formula, symmetry, system, theory, remark, result
tetragonal K₂MnV₂O₇, "P4̄2₁m, #113", temperature: 300, r2SCAN+rVV10, without scattering by spins, "phonon thermal conductivity κ_ph in the direction where it is highest, from the Boltzmann equation with r2SCAN at 300 K 1.09 W m-1 K-1; isotopically pure average lattice thermal conductivity at 300 K (r2SCAN, BTE) 0.92 W m-1 K-1; a-axis lattice thermal conductivity at 300 K (r2SCAN, phonon BTE) 1.09 W m-1 K-1; BTE-calculated b-direction phonon thermal conductivity κ_ph at 300 K in r2SCAN 1.09 W m-1 K-1; lattice contribution to the c-axis thermal conductivity at 300 K from Boltzmann transport theory at the r2SCAN level 0.57 W m-1 K-1"
Ca2Sn, Pnma, "temperature: 600, bands: hse06, carriers: electrons, doping: 19", r2SCAN's bands fitted to HSE06's (with spin-orbit coupling), -, "HSE06 band gap of the underlying bands, including spin–orbit coupling 0.37 eV"
monoclinic BaGa₂O₄, "P2₁, #4", -, r2SCAN meta-GGA, -, cell volume per atom 15.8 Å3/atom
monoclinic Ca₄Ti₂Ta₃N₉, "P2/m, #10", -, DFT (PBEsol), -, mass per unit volume 7.48 g/cm^3; energy above the convex hull of competing phases 17 meV per atom; DOS at the Fermi level 0.24 per eV per atom
(100) L12-ordered CoNi₃ surface, -, -, r2SCAN meta-GGA, -, surface energy per unit area 2.41 J/m2
orthorhombic MgVSiO₄, "Imma, #74", -, r2SCAN+U, -, modulus of rigidity 102 GPa; E 258 GPa
hexagonal Mg₇Ga₃, "P6₃mc, #186", -, r2SCAN meta-GGA, -, mass per unit volume 3.02 g/cm^3; energy above the convex hull of competing phases 53 meV per atom; cohesive energy E_c 2.14 eV atom⁻¹; DOS at the Fermi level 0.30 per eV per atom
tetragonal LiGaTe₂, "P4̄m2, #115", -, r2SCAN+rVV10, -, cell volume per atom 29.1 Å3/atom